pristine anatase TiO₂(101), ordered monolayer of the carboxylic acid C12H25NO2 (R-COOH → RCOO* + H*, R = 11-aminoundecyl, H* on a surface anion), coverage 2.58 molecules nm⁻², 1 per surface cell / optB88-vdW on rev-vdW-DF2 geometries (remark: this kind of calculation missed its lab check; such changes were mostly too negative) / WF shift vs. uncoated substrate (flat-band vacuum-level step) -1.32 eV
Ga-Zn-O in the amorphous phase (Ga:Zn at. ratio 1:2), O atom (bonded to 3 Zn; 3.18 Å from the defect) at an O vacancy with one H 2.4 Å away (charge -1; as H on metal; the missing O was bonded to 1 Ga and 3 Zn; the metals nearest to the vacant site are Zn at 1.6 Å, Ga at 1.8 Å, Zn at 2.0 Å, Zn at 2.5 Å and Zn at 3.5 Å) / HSE06 on r²SCAN geometries (remark: such values missed their lab check; a learned potential made the glass; metals trap two of the electrons, and in HSE06 such forms are almost never as stable as charge +1) / oxygen-17 quadrupolar coupling C_Q 5.09 MHz
Hf₀.₅Zr₀.₅O₂:Sc,W (12.5 and 6.25 cat%, respectively) in the monoclinic P21/c phase, zero pressure, one Hf₁₃Zr₁₃Sc₄W₂O₆₄ SQS / r²SCAN (remark: not checked against measurements) / ΔE vs. Pca2_1 -60.4 meV per formula unit
(CH₃)₂NNH₂* on NH-precovered Ir(111), 7.8 NH nm⁻², A = 1.03 nm² / optB88-vdW//rev-vdW-DF2 (remark: the same calculation in rev-vdW-DF2 missed its lab check on clean surfaces; the layer has a lower arrangement that the search missed; it binds differently on the clean surface) / shift in adsorption energy vs. the clean surface (positive if weaker) 0.97 eV
Ruddlesden–Popper (RP) compound Ca₄Ti₃O₁₀, (001) film at +2% biaxial strain, space group Pc, the ideal Ruddlesden-Popper cell's axes a ≤ b / PBEsol on r²SCAN+rVV10 geometries (remark: not checked against measurements; the Ruddlesden-Popper cell can't hold tilts that may lower it) / avg. O Born effective charge (BEC, aa component) -2.83 e / mean Born effective charge Z*_bb of O -2.83 e / mean Born effective charge Z*_cc of O -2.82 e
hexagonal boron nitride, Al_B–C_N, at the measured lattice, charge +1, atom: B with 2 N at 1.42 to 1.45 Å and 1 C at 1.50 Å, 1.5 Å from the defect / HSE06 ΔSCF on r²SCAN geometries (remark: such values missed their lab check, which had only other elements) / B 1s binding energy shift with respect to the pristine bulk 0.34 eV
reaction Mo((CH3)3CN)2(N(CH3)2)2* → Mo(CH3C(CH2)(CH3)N)((CH3)3CN)(N(CH3)2)2* + H* on Mo(321) precovered with 1.8 (CH3)3CN per nm², A = 1.67 nm² / harmonic transition-state theory on optB88-vdW//rev-vdW-DF2 (remark: the same calculation in rev-vdW-DF2 missed its lab check on clean surfaces' barriers; may be too fast, as any rise to the separated fragments isn't counted) / log₁₀ of the reaction probability per gas-surface collision at 300 °C, without blocking by the layer 0.0
zinc-blende GeSi, Mnᵢ, an ordered alloy, charge 0, spin 3/2, about C3v symmetry, nucleus: Mn with 4 Si at 2.43 to 2.53 Å and 6 Ge at 2.77 to 2.86 Å, part of the defect and with the most spin / HSE (remark: transition-metal guests' couplings missed their lab check; the ground state is unsure; the orbital term is left out, and may be large) / ⁵⁵Mn A-tensor principal component (smallest in magnitude) -125 MHz / principal value of A(⁵⁵Mn) with the second-largest magnitude -154 MHz / A(⁵⁵Mn) principal value of largest magnitude -154 MHz / core contribution to the isotropic hyperfine coupling A_iso(⁵⁵Mn) -290 MHz
In-Ga-O in the amorphous phase (In:Ga at. ratio 1:1), O atom (bonded to 2 In and 1 Ga; 3.33 Å from the defect) at an O vacancy holding two H (charge +2; as one H on metal and a hydroxyl; the missing O was bonded to 3 In and 1 Ga; nearest metals In at 2.0 Å, In at 2.2 Å, Ga at 2.4 Å, In at 2.8 Å and In at 3.8 Å) / r²SCAN (remark: such values missed their lab check; a learned potential made the glass) / oxygen-17 quadrupolar coupling C_Q 4.80 MHz / asymmetry parameter η of the electric field gradient tensor 0.07
single interstitial Zn atom in a-Y₂O₃, E_F = (E_VBM + E_CBM)/2 / DD-PBE0 on r²SCAN geometries (remark: not checked against measurements; a learned potential made the glass) / most stable charge state 2 e
amorphous In-Zn oxide (In:Zn = 1:2), Zn atom (bonded to 4 O; to 5 O without the defect; 3.61 Å from the defect) at an O vacancy holding one H (charge +1; as H on metal; the missing O was bonded to 3 In and 2 Zn; nearest metals Zn at 1.9 Å, In at 2.1 Å, In at 2.5 Å, In at 2.7 Å and Zn at 2.7 Å) / r²SCAN (remark: such values missed their lab check; a learned potential made the glass) / C_Q(⁶⁷Zn) -21.7 MHz / asymmetry parameter η of the electric field gradient tensor 0.58
a bilayer of GaSe-type Ga2SeTe (Te-Ga-Ga-Se from the bottom) on SnSe2 in AbC AbbA stacking, sites lettered from the bottom, anions in capitals, strained to a common lattice / HSE06-D3(BJ) on r²SCAN+rVV10 geometries (remark: not checked against measurements) / out-of-plane potential difference (top minus bottom, in vacuum) -209.0 mV